Calculated properties

Compound, Symmetry, System, Theory, Remark, Result
Al/ZnSe(001) metal-semiconductor junction, -, -, r²SCAN, -, interface energy E_int 0.446 J/m^2
"In₀.₄₃₇₅Al₀.₅₆₂₅As₀.₂₅P₀.₇₅/In₀.₀₆₂₅Ga₀.₉₃₇₅As₀.₈₇₅P₀.₁₂₅ heterostructure, (110) orientation, at the in-plane lattice constant of GaAs", -, -, HSE06 + spin-orbit coupling, -, CBO (In₀.₀₆₂₅Ga₀.₉₃₇₅As₀.₈₇₅P₀.₁₂₅ − In₀.₄₃₇₅Al₀.₅₆₂₅As₀.₂₅P₀.₇₅) -0.116 eV; VBO (In₀.₄₃₇₅Al₀.₅₆₂₅As₀.₂₅P₀.₇₅ − In₀.₀₆₂₅Ga₀.₉₃₇₅As₀.₈₇₅P₀.₁₂₅) -0.557 eV; calculated Eg(In₀.₄₃₇₅Al₀.₅₆₂₅As₀.₂₅P₀.₇₅) 2.00 eV; calculated Eg(In₀.₀₆₂₅Ga₀.₉₃₇₅As₀.₈₇₅P₀.₁₂₅) 1.32 eV
"GaAs/In₀.₂₅Al₀.₇₅P heterostructure, (001) orientation, at the in-plane lattice constant of GaAs", -, -, HSE06 + spin-orbit coupling, -, CBO (In₀.₂₅Al₀.₇₅P − GaAs) -0.0796 eV; VBO (GaAs − In₀.₂₅Al₀.₇₅P) 0.824 eV; calculated Eg(GaAs) 1.30 eV; calculated Eg(In₀.₂₅Al₀.₇₅P) 2.05 eV
"In₀.₁₂₅Ga₀.₈₇₅As₀.₆₂₅Sb₀.₃₇₅/GaAs₀.₅₆₂₅Sb₀.₄₃₇₅ heterostructure, (110) orientation, at the in-plane lattice constant of GaAs₀.₅₆₂₅Sb₀.₄₃₇₅", -, -, HSE06 + spin-orbit coupling, -, CBO (GaAs₀.₅₆₂₅Sb₀.₄₃₇₅ − In₀.₁₂₅Ga₀.₈₇₅As₀.₆₂₅Sb₀.₃₇₅) 0.0820 eV; VBO (In₀.₁₂₅Ga₀.₈₇₅As₀.₆₂₅Sb₀.₃₇₅ − GaAs₀.₅₆₂₅Sb₀.₄₃₇₅) 0.0224 eV; calculated Eg(In₀.₁₂₅Ga₀.₈₇₅As₀.₆₂₅Sb₀.₃₇₅) 0.643 eV; calculated Eg(GaAs₀.₅₆₂₅Sb₀.₄₃₇₅) 0.747 eV
monolayer MoTeSe stacked on monolayer GaSe, -, -, r²SCAN+rVV10 with HSE06 band edges, this method failed a lab check: barrier for holes, VBO (GaSe − MoTeSe) -0.567 eV
Ti-Fe compound TiFe, #221, -, r²SCAN, -, magnetic moment per atom 0.00 Bohr magnetons per atom
P42/mnm RuO2(101) on Pnma BaCO3(100), -, -, r²SCAN+rVV10, this method failed a lab check: work of separation, W_sep 0.995 J/m^2
TiGe₂/CdZnTe₂(110) metal-semiconductor junction, -, -, r²SCAN, -, interface energy E_int 1.01 J/m^2
Hf₃Y/HfO₂ interface, -, -, r²SCAN, a learned potential made the glass; this method failed a lab check: effective work function on HfO₂, metal gate effective work function 3.34 eV
Ir(110) [Fm3̄m] grown on ThTe(110) [Pm3̄m], -, -, r²SCAN+rVV10, -, W_sep 4.79 J/m^2; minimum interfacial distance 2.65 Å; contact potential difference 2.40 eV
calcium gallium oxide (CaGa₄O₇), #15, (111) surface, r²SCAN, -, VBM depth below vacuum 6.32 eV
RbHoO₂(0001) [R3̄m] grown on Ba₂SnO₄(001) [I4/mmm], -, -, r²SCAN+rVV10, -, W_sep 0.218 J/m^2; minimum interfacial distance 3.22 Å; potential step due to the interface dipole 0.0795 eV
ScAlO₃(001) [Pnma] grown on Cs₂SnCl₆(110) [Fm3̄m], -, -, r²SCAN+rVV10, -, W_sep 0.383 J/m^2; minimum interfacial distance 2.68 Å; potential step due to the interface dipole 0.541 eV
BaF₂(110) [Fm3̄m]/GeTe(112̄0) [R3m] heterointerface, -, -, r²SCAN+rVV10 with HSE06 band edges, -, VBO (BaF₂ − GeTe) -4.36 eV; CBO (BaF₂ − GeTe) 3.77 eV
SrPd₅(101̄0) [P6/mmm] grown on La₂Si₂O₇(001) [P2₁/c], -, -, r²SCAN+rVV10, this method failed a lab check: work of separation, W_sep 1.29 J/m^2
C2/m NbAs2(001) on P63/mmc MoS2(0001), -, -, r²SCAN+rVV10, -, minimum interfacial distance 2.43 Å; potential step due to the interface dipole -0.751 eV